Computed values

Q: What does ωB97M-V//ωB97X-D3(BJ) give for gaseous InCpCl2 (name: dichloro(cyclopentadienyl)indium)?
A: The In 5s share of the extra electron's orbital in the rearranged anion is 37 %, the In 5p share of the extra electron's orbital in the rearranged anion is 24 %, the Cl 3p share of the extra electron's orbital in the rearranged anion is 18 %, the C 2p share of the extra electron's orbital in the rearranged anion is 14 %, the share of the extra electron's orbital in the rearranged anion that lies outside the free atoms' occupied shells is 7 % and the root-mean-square radius of the extra electron's orbital in the rearranged anion is 2.2 Å.